DFT results

compound, space group, case, theory, result
Cu2InAlO4, C2/m, "point defect Pd_Cu, 12.5% Pd doping", DFT-PBE, lattice constant a 11.75 Å; lattice constant b 3.091 Å; lattice constant c 5.481 Å; mean distance from the doped site to its 2 nearest neighbours 2.028 Å; change in volume per atom 0.539 %
In5AsSb4, R3m, "point defect Te_Sb (site 3 of 4), 8.33% Te doping", DFT-PBE, lattice constant a 4.657 Å; lattice constant c 56.80 Å; mean distance from the doped site to its 4 nearest neighbours 2.981 Å; change in volume per atom 1.241 %
Ge3Si3N8, R3, "point defect Ga_Si, substitution level 1/6", DFT-PBEsol, lattice constant a 9.421 Å; lattice constant c 5.792 Å; mean distance from the doped site to its 4 nearest neighbours 1.921 Å; change in volume per atom 2.035 %
YScIn2N4, Pmm2, -, DFT-PBE, lattice constant a 3.351 Å; lattice constant b 4.744 Å; lattice constant c 6.576 Å; density 6.665 g/cm³; mean distance to the nearest neighbour 2.316 Å; mean distance from In to its 6 nearest neighbours 2.369 Å
GeSi2O6, C2, -, DFT-PBE, lattice constant a 8.802 Å; lattice constant b 5.000 Å; lattice constant c 5.586 Å; density 3.037 g/cm³; mean distance to the nearest neighbour 1.656 Å; mean distance from Ge to its 4 nearest neighbours 1.768 Å
rocksalt MgO, -, "point defect F_O, 6.25% F doping", DFT-r2SCAN, lattice constant a 4.242 Å; mean distance from the doped site to its 6 nearest neighbours 2.211 Å; change in volume per atom 3.442 %
A-La2O3, -, "point defect Ba_La, substitution level 1/12", DFT-PBE, lattice constant a 3.967 Å; lattice constant c 6.211 Å; mean distance from the doped site to its 7 nearest neighbours 2.738 Å; change in volume per atom 1.953 %
HfTi3N2, Amm2, -, DFT-r2SCAN, lattice constant a 3.088 Å; lattice constant b 7.009 Å; lattice constant c 7.252 Å